First-principles data

r2SCAN+rVV10 gives BC$_3$Lu$_3$ (Cmcm) a volume of 13.7 Å³/atom.